DFT results

Gd2Si4CN6 (space group P21/c) by DFT (r2SCAN) → formation energy -1.4 eV/atom
AlRu2O6 (space group P321) by DFT (r2SCAN) → elastic modulus c11 439 GPa, elastic modulus c12 164 GPa, elastic modulus c13 187 GPa, elastic modulus c33 299 GPa, elastic modulus c44 176 GPa, elastic modulus c14 -1.6 GPa
CaY2Ni4In2 (space group C2/m) by DFT (r2SCAN) → colour parameter L* 78, CIELAB a* 1, yellowness (b*) 0.00, C* value in CIELAB color space 1
Nb5Al4 (space group P63/mcm) by DFT (r2SCAN) → colour parameter L* 77, CIELAB a* 1, yellowness (b*) 2, C* value in CIELAB color space 3